DFT results

TaV3Se8 in R-3m by r²SCAN+rVV10 => E_f -0.88 eV atom⁻¹
Ca2PtO4 in Pbca by r²SCAN shifted to the HSE06 gap => theoretical energy difference ΔE (absorption onset minus band gap) 0.20 eV, energy at which direct absorption first reaches 10 per micrometre 3.19 eV, 589 nm absorption coefficient due to k-conserving transitions 0.00 per μm, η_max of an ideal 0.5 μm thick solar cell (direct transitions only) 9.6 %
NiCo16FeS16 in P4/mmm by r²SCAN => number of electrons in occupied 3d states per Ni atom 8.7, occupied Ni 3d band centre relative to EF -2.42 eV, number of electrons in occupied 3d states per Co atom 7.9, occupied Co 3d band centre relative to EF -2.15 eV, number of electrons in occupied 3d states per Fe atom 6.9, occupied Fe 3d band centre relative to EF -1.61 eV
Na2PdSnF8 in P-1 by r²SCAN => average atomic basin volume of sodium from Bader analysis 8.4 Å^3, average atomic basin volume of palladium from Bader analysis 18.6 Å^3, average atomic basin volume of tin from Bader analysis 9.3 Å^3, average atomic basin volume of fluorine from Bader analysis 15.8 Å^3
Tl3Sm2DyS6 in C2/m by r²SCAN+rVV10 => E_f -1.72 eV atom⁻¹
Ba4Pd3Au in Pmm2 by r²SCAN => K0 34 GPa
GaV3O9 in C2/c by r²SCAN => Bader partial charge averaged over Ga sites 2.11 e, Bader partial charge averaged over V sites 2.31 e, Bader partial charge averaged over O sites -1.01 e
Ba2SrYS4 in P2/m by r²SCAN+rVV10 => theoretical band gap 0.00 eV
TiVCP in P63mc by r²SCAN => 400–700 nm absorption cross section per volume of a sphere in water in the small-particle limit 13 μm²/μm³, 700–1350 nm absorption cross section per volume of a sphere in water in the small-particle limit 4.7 μm²/μm³
Ca2Au6Ga in P-3m1 by r²SCAN => Bader partial charge averaged over Ca sites 1.48 e, Bader partial charge averaged over Au sites -0.59 e, Bader partial charge averaged over Ga sites 0.60 e
Y3Ag4Al4 in Immm by r²SCAN => interband imaginary permittivity ε″ at 3 eV 7.9, interband imaginary permittivity ε″ at 5 eV 7.4
Na2C2 in I41/acd by r²SCAN shifted to the HSE06 gap => energy at which direct absorption first reaches 1 per micrometre 5.17 eV, theoretical energy difference ΔE (absorption onset minus band gap) 0.49 eV, energy at which direct absorption first reaches 10 per micrometre 5.89 eV, 589 nm absorption coefficient due to k-conserving transitions 0.00 per μm, η_max of an ideal 0.5 μm thick solar cell (direct transitions only) 0.0 %
MnScInBr6 in P312 by r²SCAN+U+rVV10 => NN Sc–Br separation 2.65 angstrom, NN Mn–Br separation 2.69 angstrom, NN In–Br separation 3.21 angstrom
Cu2AuAsS4 in I-42m by r²SCAN => volume per atom 19.3 Å³ per atom
CsSrNdBr6 in P-31c by r²SCAN+rVV10 => NN Nd–Br separation 2.90 angstrom, NN Sr–Br separation 3.03 angstrom, NN Cs–Br separation 3.57 angstrom
V4WFe5 in P4/mmm by r²SCAN => wavelength of the dip in R(λ) 560 nm, minimum reflectance of the dip 47 %
TiV3 in Fm-3m by r²SCAN => E_f 0.01 eV atom⁻¹
Ti4AuIn in Cmmm by r²SCAN => Bader partial charge averaged over Au sites -1.61 e, Bader partial charge averaged over In sites -0.30 e
Ba2Pd3Au in R-3m by r²SCAN => 400–700 nm absorption cross section per volume of a sphere in water in the small-particle limit 16 μm²/μm³, 700–1350 nm absorption cross section per volume of a sphere in water in the small-particle limit 6.0 μm²/μm³
RuPt in R-3m by r²SCAN => Bader partial charge averaged over Ru sites 0.17 e, Bader partial charge averaged over Pt sites -0.17 e
K2MoOCl5 in Pnma by r²SCAN+U+rVV10 => ∂Eg/∂p -61.0 meV/GPa, theoretical ∂Eg/∂(ln V) 1.13 eV, theoretical logarithmic volume derivative of the minimum direct bandgap 0.57 eV, d ln M/d ln V 0.05, B 18.4 GPa
hexagonal close-packed Pb by r²SCAN => K0 44 GPa [lab value: bulk modulus 46.63 GPa (hcp, high-pressure phase, extrapolated to zero pressure, diamond anvil XRD)]
C5H5NO3SZn in P21/c by r²SCAN+rVV10 => density-of-states mass of conduction electrons 5.4 m₀, effective conduction band density of states (300 K) 3.1e+20 cm^-3, energy offset of the second conduction band from the first 0.00 eV, effective mass of holes 4.6 m₀, hole DOS effective mass 6.6 m₀, 300 K effective density of valence-band states NV 4.2e+20 cm^-3
RbZnIF2 in Cmcm by r²SCAN+rVV10 => hole eff. mass (a direction) 1.1 m₀, effective mass of holes in the c direction 1.6 m₀
Pd2RhTe6 in P-31m by r²SCAN+rVV10 => CIELAB lightness 84, a* coordinate in CIELAB color space 0.00, b* coordinate in CIELAB colour space -1, chroma C* 1
C6H18Si2Te in C2/c by r²SCAN+rVV10 => electron effective mass m* along a direction tilted 13° from the reciprocal axis a* 1.3 m₀, electron m* (∥ b) 1.7 m₀, electron m* at 13° relative to the c axis 2.4 m₀
Mg3Zn4 in P63/m by r²SCAN => ρλ along the worst axis 14.2 ×10⁻¹⁶ Ω m²
La2CuSbS6 in P21/c by r²SCAN => La 5d partial density of states at the Fermi level per eV per La atom 0.006, La 4f partial density of states at the Fermi level per eV per La atom 0.003, Cu 3d partial density of states at the Fermi level per eV per Cu atom 0.16, Sb 5s partial density of states at the Fermi level per eV per Sb atom 0.012, Sb 5p partial density of states at the Fermi level per eV per Sb atom 0.005, S 3p partial density of states at the Fermi level per eV per S atom 0.041
BaLaCuSe3 in Pnma by r²SCAN+rVV10 => stiffness matrix element C11 88.4 GPa, stiffness matrix element C12 23.5 GPa, stiffness matrix element C13 35.4 GPa, stiffness matrix element C22 98.3 GPa, stiffness matrix element C23 32.9 GPa, stiffness matrix element C33 53.1 GPa
FeCuGe in P4/nmm by r²SCAN => interband imaginary permittivity ε″ at 0.5 eV 38, interband imaginary permittivity ε″ at 0.75 eV 31, interband imaginary permittivity ε″ at 1 eV 29, interband imaginary permittivity ε″ at 1.25 eV 22, interband imaginary permittivity ε″ at 1.5 eV 16, interband imaginary permittivity ε″ at 2 eV 18
Cs2K2B10O17 in C2/c by r²SCAN => B/G 1.72, longitudinal speed of sound 4.57 km/s, vt 2.62 km/s, average sound velocity 2.91 km/s, Debye temperature (ΘD) 365 K, minimal lattice thermal conductivity (k_min) 0.97 W m-1 K-1
Li4AlCr3O8 in P-1 by r²SCAN+U => effective mass of holes at 5° to the a-axis 3.4 m₀, hole effective mass at 12° from the normal to the ac plane 41 m₀